With DFT (PBE), we obtain for Hf₂SiGeO₈ (space group P4̄m2, #115) a volume of 24 Å³/atom.
Calculations on a substitutional Ga impurity at the Pb site (Ga_Pb) in PbZnS₂ (space group P6₃mc, #186) (1/8 substitution) with DFT-LDA (remark: doubtful: it includes the strain energy of another functional's geometry) yield a substitution energy of 0.1 eV.
Calculations on Li4AlTaO6 (space group Amm2) with DFT (PBEsol) yield a calculated widest gap near the Fermi level of 3.123 eV and a calculated gap between filled and empty levels of 3.123 eV.
Calculations on HfTa₂Si₆ (001) (space group C222, #21) (t_film = 19.9 Å) with r2SCAN meta-GGA yield a mean distance to the nearest neighbour of 2.583 Å, a distance between the film's outermost nuclei of 17.86 Å and a shortest distance between two atoms of 2.549 Å.
Calculations on Au₂SiPSb (space group Amm2, #38) with DFT (PBEsol) yield an energy of formation of 0.2 eV/atom.
Calculations on GeSiCSn (112̄0) (space group P3m1, #156) (t_film = 7.5 Å) with DFT (PBE) yield a calculated smallest direct gap of 0.155 eV.
Calculations on a neutral As-on-Al antisite in zinc-blende AlAs (space group F-43m) (32-atom cell, As-rich) with DFT (PBEsol) yield a defect formation energy of 1.4 eV.
Calculations on Cd₄HgSe₅ (space group Imm2, #44) with r2SCAN meta-GGA yield a hole mass (harmonic mean over directions) of 0.202 m_e.
Calculations on the (100) surface of CaBe2Ge2 (space group P4/nmm) (8.1 Å film) with PBEsol+D3(BJ) yield a work function of 4.0 eV.
Calculations on a substitutional In impurity at the Si site (In_Si) (next to 2 Co, 2 Ni and 6 Si) in CoNi₄Si₁₀ (space group Immm, #71) (x_In = 10%) with r2SCAN+rVV10 (remark: doubtful: the average over energy may be far from the value at the Fermi level itself, and can even change the other way) yield a density of states within about 0.4 eV of the Fermi level of 0.195 states/eV per atom.
Calculations on a neutral H interstitial in Tl4CdOCl4 (space group I4/mmm) (30-atom cell, from the pure elements) with rev-vdW-DF2 yield a defect formation energy of 0.7 eV.
Calculations on a neutral Ti vacancy (site 1 of 3) in Ba2SrTi3O9 (space group P4mm) (30-atom cell) with DFT (PBE) yield a mean outward shift of the defect site's first shell of neighbours of 0.116 Å and a largest shift of a host atom of 0.213 Å.
With DFT-LDA, we obtain for GaAlO₃ (112̄0) (space group R3c, #161) (t_film = 4.9 Å) an ionization energy of 7.1 eV.
With DFT (PBEsol), we obtain for neutral antisite Sb on the Co sublattice (Sb_Co) in CoSbS (space group P2₁3, #198) (24-site supercell, all Δμ = 0 relative to the elemental phases) a defect formation energy of 3.4 eV.
With SevenNet-l3i5 (machine-learned potential), we obtain for Ca₄Zr₄S₇O₅ (space group P1, #1) (remark: doubtful: the cell and its end members may not have kept one structure) an energy of mixing from CaZrO3 and CaZrS3 in the Pnma structure of 98.56 meV/atom.
Calculations on MgZnO₂ (010) (space group C2/m, #12) (t_film = 4.6 Å) with DFT (PBE) yield a surface energy of 1.8 J/m2.